{"compound": "MnNiRhSn", "space_group": "F-43m", "method": "DFT (r2SCAN)", "mean atomic volume [Å³ per atom]": 14.7}
{"compound": "Al2MgTe4(1 0 1) surface", "space_group": "I-4", "method": "DFT (r2SCAN)", "remark": "may be polar", "surface formation energy [J/m^2]": 0.41}
{"compound": "HgS2(1 0 0) surface", "space_group": "Pbca", "method": "the study of adsorption in HSE06 (starting from r2SCAN's structures)", "ΔE_ads(CO) at the HSE06 level [eV]": -0.05}
{"compound": "Sr6Nb7O21", "space_group": "R-3", "method": "DFT (r2SCAN)", "ρ_calc [g/cc]": 5.54, "E_compound − E_competing phases [meV atom⁻¹]": 4, "E_coh [eV per atom]": 6.52, "density of states at the Fermi level [per eV per atom]": 0.22}
{"compound": "Zn5Ir3(1 1 0) surface", "space_group": "Cmmm", "method": "DFT (r2SCAN)", "surface formation energy [J/m^2]": 1.65}
{"compound": "praseodymium zirconate pyrochlore(1 1 0) surface", "method": "the study of adsorption in HSE06 (starting from r2SCAN's structures)", "remark": "at this coverage", "E_ads(H) from HSE06 [eV]": -1.396}
{"compound": "Ba15SnO4F24", "space_group": "Cm", "system": "(20-3) surface", "method": "DFT (r2SCAN)", "surface formation energy [J/m^2]": 0.39}
{"compound": "RhScO3(0 1 1) surface", "space_group": "P21/c", "method": "DFT (r2SCAN)", "remark": "may be polar", "surface formation energy [J/m^2]": 1.88}
{"compound": "AlCu3", "space_group": "Pmmn", "method": "DFT (r2SCAN)", "ρ_calc [g/cc]": 7.48, "E_compound − E_competing phases [meV atom⁻¹]": -2, "density of states at the Fermi level [per eV per atom]": 0.32}
{"compound": "SnAlNb4C2(0001) surface", "space_group": "P-6m2", "method": "the study of adsorption in HSE06 (starting from r2SCAN's structures)", "E_ads(O) from HSE06 [eV]": -2.68}
{"compound": "Ga4GeSb2Se", "space_group": "I-4", "method": "hybrid DFT (HSE06)", "calculated electronic band gap [eV]": 0.89}
{"compound": "GaCdSbS", "space_group": "Pca21", "method": "G₀W₀@r2SCAN", "calculated G₀W₀ gap [eV]": 1.47}
{"compound": "ZnMn(1 1 0) surface", "space_group": "Fd-3m", "method": "DFT (r2SCAN)", "remark": "on (110), O nearest to Mn, H to Zn", "energy barrier for H2O dissociation from the molecularly adsorbed state (r²SCAN) [eV]": 0.63, "r²SCAN barrier height Eb for dissociative chemisorption of gaseous H2O [eV]": 0.17, "transition-state energy ETS for dissociative adsorption of H2O (r²SCAN) [eV]": 0.174}
{"compound": "Fe2Cs3F9", "space_group": "P63/mmc", "method": "r2SCAN+U", "rigidity modulus [GPa]": 12, "tensile modulus [GPa]": 31}
{"compound": "GaMn6HfGe5", "space_group": "P6mm", "method": "DFT (r2SCAN)", "formation enthalpy [eV per atom]": -0.25}
{"compound": "CuGePS", "space_group": "R3m", "method": "r2SCAN+rVV10", "bulk elastic modulus [GPa]": 90}